formula, space group, system, theory, remark, result
Nb2AlC, R-3m, -, PET-OMat-S (machine-learned potential), without LO-TO splitting, top zone-centre optical mode 644 1/cm
B3N2P, I-4m2, at p = 5 GPa, r2SCAN meta-GGA, -, ΔV/V -1.740 %
zinc titanium nitride (ZnTiN2), I-42d, -, PBEsol on HSE06 bands + spin-orbit coupling, -, direction-averaged μe at 300 K 244.8 cm²/Vs; basal-plane electron mobility at 300 K 242.3 cm²/Vs; electron mobility along the c axis at 300 K 249.8 cm²/Vs; μp at 300 K (isotropic average) 74.13 cm²/Vs; hole mobility perpendicular to the c axis at 300 K 78.80 cm²/Vs; hole mobility along the c axis at 300 K 64.78 cm²/Vs
ordered Zn1.5Cd0.5GaPN4, P1, -, HSE06 hybrid DFT, -, mass density 5.841 g cm⁻³; average nearest-neighbor distance 1.788 angstrom; a 5.160 angstrom; lattice parameter b 5.602 angstrom; lattice parameter c 6.117 angstrom; average distance from the Ga site to its 4 nearest neighbors 1.960 angstrom
Au2InSn3, P-4m2, -, r2SCAN meta-GGA, -, formation energy -0.11 eV atom⁻¹
Mn2Fe2PdPt, P2/m, -, r2SCAN meta-GGA, not the ground state, lowest optical-branch frequency at the BZ center (negative for an imaginary mode) 86.20 1/cm
LaPdSi, P-6m2, -, r2SCAN meta-GGA, -, cell volume per atom 22.5 Å^3/atom
AgLaF4, P4/mmm, -, PET-OMAD-S (machine-learned potential), -, lowest optical-branch frequency at the BZ center (negative for an imaginary mode) 142.6 1/cm
La2CN2O2, P-3m1, on the lattice of Y2CN2O2, DD-PBE0, -, calculated band gap 5.89 eV
VTaNbC3, Imm2, -, r2SCAN meta-GGA, -, cell volume per atom 10.5 Å^3/atom
K2NbO3F, I4mm, -, r2SCAN meta-GGA, -, cell volume per atom 15.3 Å^3/atom
ordered Cs0.5K0.5BeBr3, Cm, -, PET-OMat-S+D3(BJ) (machine-learned potential), -, polycrystalline transverse sound velocity 1.357 km s⁻¹; Debye characteristic temperature from elastic data 143.4 K
Sr2AuP, Fm-3m, -, mTASK, -, electron band mass 0.20 m₀
ordered Mg0.5Cd0.5O, R3m, at p = 8 GPa, GGA-PBEsol, -, lowest optical-branch frequency at the BZ center (negative for an imaginary mode) 63.54 1/cm
L12 Pd3Cu, -, -, vdW-DF-cx, -, DOS within ~0.4 eV of EF 0.996 states/eV per atom
Li6PN, P-3m1, 2 + 2 superlattice, PBEsol+D3(BJ), -, cell volume per atom 11.1 Å^3/atom